We ran r2SCAN on Ca4Bi6O13 (space group Amm2) (at 20 GPa) (remark: without LO-TO splitting) and found that its highest zone-center phonon frequency is 776 cm-1.

When trigonal ZnCd5Se2Te4 (space group P3m1) is calculated with PBEsol (remark: without LO-TO splitting), the highest zone-center phonon frequency is 189 cm-1.

When V4GeSiN2 (space group P-6m2) is calculated with PBEsol, the lowest optical phonon at the zone centre (negative if imaginary) is 110.0 cm⁻¹, the resistivity from phonons at 300 K (in the basal plane) is 33.51 μΩ cm, the resistivity from phonons at 300 K (along c) is 55.94 μΩ cm, the electron-phonon coupling constant λ is 0.876 and the electrons' mean free path at 300 K is 2.273 nm.

We ran GFN1-xTB (tight binding) on tetragonal InGaAsP (space group P-4m2) (uniaxially strained by +1.5% along [001]) and found that its energy relative to the unstrained cell is 0.887 meV/atom and its uniaxial stress, positive in tension is 0.789 GPa.

When H2InI2Br3 (space group P1) is calculated with r2SCAN+D3(BJ), the density is 3.942 g/cm³, the mean distance to the nearest neighbour is 1.992 Å, the lattice constant a is 5.720 Å, the lattice constant b is 7.130 Å, the lattice constant c is 7.358 Å and the mean distance from I to its nearest neighbour is 1.868 Å.

We ran r2SCAN on rhombohedral Sc3S2 (space group R-3m) (remark: without LO-TO splitting) and found that its highest zone-center phonon frequency is 334 cm-1.

When MgTiAuCu (space group F-43m) is calculated with PET-MAD-S 1.6 (machine-learned potential), the bulk modulus is 101 GPa.

We ran MACE-MPA-0 (machine-learned potential) on tetragonal Ti2Mn2AlGa3 (space group I4mm) and found that its formation energy is -0.33 eV/atom.

We ran HISS on tetragonal Ta2Se (space group P4/nmm) ((001) biaxial strain, ε = +2%) and found that its density of states within about 0.2 eV of the Fermi level is 0.475 states/eV per atom.

We ran r2SCAN on K4SeSO6 (space group P3m1) and found that its formation energy is -1.73 eV/atom.

When rhombohedral NbV2S3 (space group R32) is calculated with SCAN, the density of states within about 0.4 eV of the Fermi level is 0.710 states/eV per atom and the energy of mixing from NbS and VS in the P-6m2 structure is 28.81 meV/atom.

We ran PBEsol on hexagonal Ru2Ni (space group P-62m) and found that its elastic constant C33 is 548.5 GPa, its elastic constant C44 is 117.0 GPa, its Drude plasma energy (mean over directions) is 4.700 eV, its Drude plasma energy (in the basal plane) is 4.343 eV, its Drude plasma energy (along c) is 5.342 eV and its resistivity times mean free path, ρλ (mean over directions) is 7.093 10⁻¹⁶ Ω m².